Rhodium-site iridium (site 2 of 2) in La₈Rh₅Ag [I4̄, tetragonal] (site fraction 1/10) was studied in hybrid DFT (HSE06) (remark: doubtful: it includes the strain energy of another functional's geometry), where its substitution energy equals 0.13 eV.